Calculated properties

Compound & Functional & Remark & Electronic reaction energy [eV] & Reaction free energy with each gas at 1 bar (200 °C) [eV] & Reaction free energy with each gas at 1 bar (300 °C) [eV] & Reaction free energy with each gas at 1 bar (400 °C) [eV] \\
\hline
reaction MoO2Cl2(g) + 5 SiH3Cl(g) → MoSi2(s) + SiCl2(g) + 2 SiO(g) + 5 H2(g) + 5 HCl(g) & RPBE//rev-vdW-DF2 & this method missed its lab check, putting depositions too far uphill & 5.39 & 1.07 & 0.25 & -0.59 \\